diamond-cubic elemental tin, -1% biaxial strain in the (111) plane | GFN1-xTB (tight binding) | strain energy E$_{s}$: 2.238 meV per atom | mean in-plane normal stress in the tension-positive convention: -1.024 GPa
La2 O8 Sb1 Ta1 in #8, -1% biaxial strain in the (010) plane | PET-OMAD-S+D3(BJ) (machine-learned potential) | strain energy E$_{s}$: 1.596 meV per atom | mean in-plane normal stress in the tension-positive convention: -1.762 GPa